Computed values

crystal & case & theory & result \\
\hline
pre-reaction complex of the gas-phase ligand exchange MoHF5 + AlH3 → MoH2F4 + AlH2F & singlet spin state & ωB97X-D3(BJ) & ΔS(298 K, 1 bar) relative to separated reactants -122.4 J/(mol K); total Hirshfeld charge of the reactant 1 fragment 0.25 e \\
reactant complex (RC) of the protolysis HfCl2F2(g) + HF(g) → HfClF3(g) + HCl(g) & singlet spin state & ωB97X-D3(BJ) & ΔS(298 K, 1 bar) relative to separated reactants -119.2 J/(mol K); total Hirshfeld charge of the reactant 1 fragment -0.14 e \\
reactant complex (RC) of the protolysis NbCl5(g) + PH3(g) → Nb(PH2)Cl4(g) + HCl(g) & singlet spin state & ωB97X-D3(BJ) & ΔS(298 K, 1 bar) relative to separated reactants -145.2 J/(mol K); total Hirshfeld charge of the reactant 1 fragment -0.23 e \\
reactant complex of the gas-phase protolysis Co(tmeda)Cl2 + (CH3)3CNH2 → Co((CH3)3CNH)(tmeda)Cl + HCl & quartet; tmeda: tetramethylethylenediamine & ωB97X-D3(BJ) & ΔS(298 K, 1 bar) relative to separated reactants -188.0 J/(mol K); total Hirshfeld charge of the reactant 1 fragment -0.15 e; summed atomic spin populations Σρ_spin of the reactant 1 fragment 2.94 \\
post-reactive complex in the gas-phase reaction of SiF(OCH3)3 with CH3OH to give Si(OCH3)4 and HF & singlet spin state & ωB97X-D3(BJ) & ΔS(298 K, 1 bar) relative to separated reactants -138.7 J/(mol K); total Hirshfeld charge of the reactant 1 fragment -0.09 e \\
the reactant complex of the gas-phase protolysis Pt(acac)2 + CH3CH(CH3)OH → Pt(CH3CH(CH3)O)(acac) + Hacac & singlet; Hacac: acetylacetone (enol), acac: acetylacetonate & ωB97X-D3(BJ) & ΔS(298 K, 1 bar) relative to separated reactants -158.5 J/(mol K); total Hirshfeld charge of the reactant 1 fragment 0.08 e \\
exit-channel complex of the gas-phase TaH2(CH3)Cl2 + SiH4 → TaH3Cl2 + SiH3CH3 ligand exchange & singlet spin state & ωB97X-D3(BJ) & ΔS(298 K, 1 bar) relative to separated reactants -153.2 J/(mol K); r(Ta–Si) for the extra bond linking the two reactants 2.64 Å; MBO of the extra Ta–Si bond between the two reactants 0.49; r(Ta–H) for the extra bond linking the two reactants 2.04 Å; MBO of the extra Ta–H bond between the two reactants 0.25; total Hirshfeld charge of the reactant 1 fragment -0.16 e \\
reactant complex of the gas-phase abstraction Rh(MeCp)(chd) + NH2 → Rh(cyclo[C(CH2)CHCHCHCH])(chd) + NH3 & doublet; chd: 1,3-cyclohexadiene & ωB97X-D3(BJ) & ΔS(298 K, 1 bar) relative to separated reactants -84.6 J/(mol K); total Hirshfeld charge of the reactant 1 fragment -0.03 e; summed atomic spin populations Σρ_spin of the reactant 1 fragment 0.00 \\
reactant complex (RC) of the protolysis In(CH3)3(g) + H2O2(g) → In(CH3)2(OOH)(g) + CH4(g) & singlet spin state & ωB97X-D3(BJ) & ΔS(298 K, 1 bar) relative to separated reactants -149.0 J/(mol K); total Hirshfeld charge of the reactant 1 fragment -0.11 e \\
encounter complex of RuCl2(CO)2 and CH3OH en route to the oxidative-addition product RuH(CH3O)Cl2(CO)2 in the gas phase & singlet spin state & ωB97X-D3(BJ) & ΔS(298 K, 1 bar) relative to separated reactants -161.2 J/(mol K); total Hirshfeld charge of the reactant 1 fragment -0.19 e \\
the reactant complex of the gas-phase abstraction Ti(CH3)Cl3 + SiH3 → Ti(CH3)Cl2 + SiH3Cl & doublet & ωB97X-D3(BJ) & ΔS(298 K, 1 bar) relative to separated reactants -137.6 J/(mol K); r(Ti–Si) for the extra bond linking the two reactants 2.91 Å; MBO of the extra Ti–Si bond between the two reactants 0.33; total Hirshfeld charge of the reactant 1 fragment -0.06 e; summed atomic spin populations Σρ_spin of the reactant 1 fragment 0.36 \\
an intermediate of the gas-phase ligand exchange Sn(CH3)Cl + Al(CH3)3 → Sn(CH3)2 + Al(CH3)2Cl & singlet, with both the old and the new bonds & ωB97X-D3(BJ) & ΔS(298 K, 1 bar) relative to separated reactants -180.6 J/(mol K); total Hirshfeld charge of the reactant 1 fragment 0.05 e \\
an intermediate of the gas-phase insertion YCl3 + SiF2 → Y(SiClF2)Cl2 & singlet, with both the old and the new bonds, off the path & ωB97X-D3(BJ) & ΔS(298 K, 1 bar) relative to separated reactants -162.2 J/(mol K); r(Y–F) for the extra bond linking the two reactants 2.40 Å; MBO of the extra Y–F bond between the two reactants 0.23; total Hirshfeld charge of the reactant 1 fragment 0.00 e \\
the product complex of the gas-phase protolysis Nb(N(CH3)2)5 + H2O2 → Nb(N(CH3)2)4(OOH) + HN(CH3)2 & singlet & ωB97X-D3(BJ) & ΔS(298 K, 1 bar) relative to separated reactants -153.9 J/(mol K); r(N–H) for the extra bond linking the two reactants 1.60 Å; MBO of the extra N–H bond between the two reactants 0.17; total Hirshfeld charge of the reactant 1 fragment 0.15 e \\
the reactant complex of the gas-phase abstraction Al(CH3)2Cl + F → Al(CH2)(CH3)Cl + HF & doublet & ωB97X-D3(BJ) & ΔS(298 K, 1 bar) relative to separated reactants -105.9 J/(mol K); r(Al–F) for the extra bond linking the two reactants 1.66 Å; MBO of the extra Al–F bond between the two reactants 1.07; total Hirshfeld charge of the reactant 1 fragment 0.32 e; summed atomic spin populations Σρ_spin of the reactant 1 fragment 0.98 \\
intermediate of the gas-phase reaction CoCp(CO)2 + Si(OCH3)(OSiH3)3 → Co(CH3O)(CO)2 + Si(OSiH3)3(cyclo[CHCHCHCHCH]) & singlet, with both the old and the new bonds; second reactant: a molecular model of a methoxy group; surface modeled: silica & ωB97X-D3(BJ) & ΔS(298 K, 1 bar) relative to separated reactants -264.8 J/(mol K); total Hirshfeld charge of the reactant 1 fragment 0.39 e \\